Computed values

[PET-OMat-S+D3(BJ) (machine-learned potential)] Zr2Sn2PtS10 (P-3m1), at 1.5 GPa: softest optical mode frequency at q = 0 (negative if unstable) = 20.61 cm-1
[PET-OMat-S (machine-learned potential)] Tl3TaSe4 (I-43m), on the lattice of Tl3TaS4: softest optical mode frequency at q = 0 (negative if unstable) = 24.16 cm-1
[PBEsol] SbTeS (C2/m), on the lattice of BiTeS: softest optical mode frequency at q = 0 (negative if unstable) = 10.83 cm-1
[PBEsol] NaAsCO (R-3): softest optical mode frequency at q = 0 (negative if unstable) = 47.62 cm-1, average high-frequency dielectric constant = 3.890, static refractive index n(0) averaged over directions = 1.972
[r2SCAN] Fe4Ir (I4/m): softest optical mode frequency at q = 0 (negative if unstable) = 162.4 cm-1
[LDA] potassium bisulfide (P2_1/m) (remark: doubtful: it relaxed to a cell whose proportions differ from the given one's by over 8%): softest optical mode frequency at q = 0 (negative if unstable) = 56.37 cm-1
[PBEsol] zirconium oxide (C2/m), keeping the TiO2 lattice: softest optical mode frequency at q = 0 (negative if unstable) = -264.1 cm-1, average high-frequency dielectric constant = 4.589, static refractive index n(0) averaged over directions = 2.142 [expt.: unstrained ZrO2 (phase not stated): electronic permittivity = 4.8 (refractive index squared), refractive index = 2.13]
[PBEsol] infinite-layer SrCuO2 (P4/mmm): softest optical mode frequency at q = 0 (negative if unstable) = 147.1 cm-1
[MACE-MPA-0 (machine-learned potential)] ZnRuAs (P4/nmm): softest optical mode frequency at q = 0 (negative if unstable) = 90.14 cm-1
[PBEsol] Ta2NbIr (Ama2): softest optical mode frequency at q = 0 (negative if unstable) = 94.35 cm-1, total EPC strength λ = 0.370, 300 K electron mean free path = 5.975 nm
[HSE06+D3(BJ)] diindium pentatelluride (C2/m), +2.25% [010] uniaxial strain, lateral dimensions fixed: softest optical mode frequency at q = 0 (negative if unstable) = -26.78 cm-1
[HSE06+D3] methane (I-43m) (remark: doubtful: two programs disagree under rVV10): softest optical mode frequency at q = 0 (negative if unstable) = 149.2 cm-1
[r2SCAN] BaCaBO3F (P-6): softest optical mode frequency at q = 0 (negative if unstable) = 106.9 cm-1, average high-frequency dielectric constant = 2.798, static refractive index n(0) averaged over directions = 1.673, optical birefringence (extraordinary minus ordinary) = -0.025
[PET-MAD-S 1.6 (machine-learned potential)] cobalt digermanide (Cmce): softest optical mode frequency at q = 0 (negative if unstable) = 111.6 cm-1
[r2SCAN] PtCu2Zn3 (P4/mmm), keeping the PtAu2Zn3 lattice: softest optical mode frequency at q = 0 (negative if unstable) = 46.95 cm-1
[HSE06] InAlGa2O6 (Cm): softest optical mode frequency at q = 0 (negative if unstable) = 105.7 cm-1
[r2SCAN] LaYCu2S4 (P-3m1), +1.5% biaxial strain parallel to (11-20), zero out-of-plane strain: softest optical mode frequency at q = 0 (negative if unstable) = 15.77 cm-1, average high-frequency dielectric constant = 5.026, static refractive index n(0) averaged over directions = 2.242
[r2SCAN] TaNO (I4_1md), (001) plane strained biaxially by +0.75%: softest optical mode frequency at q = 0 (negative if unstable) = 92.47 cm-1, average high-frequency dielectric constant = 6.726, static refractive index n(0) averaged over directions = 2.593
[PET-OMAD-S+D3(BJ) (machine-learned potential)] BaRuCdH6 (Cm): softest optical mode frequency at q = 0 (negative if unstable) = 80.32 cm-1
[r2SCAN] 2H-ScCuO2, [0001] axis strained uniaxially by +1%: softest optical mode frequency at q = 0 (negative if unstable) = 56.82 cm-1, average high-frequency dielectric constant = 5.498, static refractive index n(0) averaged over directions = 2.345, optical birefringence (extraordinary minus ordinary) = -0.181
[r2SCAN] Zr2TiPt (P4/mmm), on the lattice of Zr2TiNi: softest optical mode frequency at q = 0 (negative if unstable) = 117.6 cm-1
[rigid-ion Morse (force field)] Ca3ZnO4 (Cmmm): softest optical mode frequency at q = 0 (negative if unstable) = -75.55 cm-1
[LDA] SiSe2 (Ibam), at 4 GPa: softest optical mode frequency at q = 0 (negative if unstable) = 80.96 cm-1
[HSE06] TiGaSi (Cmcm), -0.8% uniaxial strain along [010]: softest optical mode frequency at q = 0 (negative if unstable) = 109.1 cm-1